Calculated properties

* hexagonal ScNi$_{3}$Ga$_{2}$ in P6$_{3}$/mmc, -3% uniaxial strain along [0001]: mTASK calculated energy band gap 0.00 eV
* tetragonal K$_{2}$Al$_{3}$ in I4/mmm, on the lattice of K2In3: GW (G0W0 from PBE) calculated energy band gap 0.57 eV
* trigonal Be$_{3}$Hg$_{3}$SeTe$_{5}$ in P3m1: HSE calculated energy band gap 0.51 eV
* LiCd2GaTe4 in I-42m: DD-r2SCANH calculated energy band gap 2.41 eV
* trigonal TiWS$_{2}$Se$_{2}$ in P$\bar{3}$m1, +0.5% biaxial strain in the (0001) plane: r²SCAN calculated energy band gap 0.00 eV
* rhombohedral Mg$_{4}$Pd$_{3}$Cd in R$\bar{3}$m: LAK calculated energy band gap 0.00 eV
* monoclinic SeOF$_{2}$ in P2$_{1}$/m: HSE12 calculated energy band gap 6.23 eV
* orthorhombic ordered Sn$_{0.5}$Si$_{0.5}$C$_{3}$ in Amm2, -2% uniaxial strain along [010]: sX-LDA calculated energy band gap 0.00 eV
* rhombohedral In$_{2}$Al$_{5}$P$_{3}$As$_{4}$ in R3m, at 3 GPa: HSE calculated energy band gap 1.37 eV
* tetragonal Sb$_{2}$CrO$_{2}$S$_{3}$ in I4/mmm, spins alternating (001) planes: HSE calculated energy band gap 0.00 eV
* LuTaS4 in P2/m: HSE06+D3(BJ) calculated energy band gap 0.56 eV
* rhombohedral CaAu$_{4}$In$_{2}$Sn in R$\bar{3}$m: HSE calculated energy band gap 0.00 eV
* PtZr3Se6Te2 in P3m1, at 4.5 GPa: TASK calculated energy band gap 0.00 eV
* rhombohedral Mg$_{2}$ZrPbO$_{6}$ in R3, +3% biaxial strain in the (0001) plane: GGA-PBEsol calculated energy band gap 2.02 eV
* NiAuPd3Ag in P-6m2: HSE calculated energy band gap 0.00 eV
* TaTiCo6 in Pmm2, -2% biaxial strain in the (001) plane: GGA-PBEsol calculated energy band gap 0.00 eV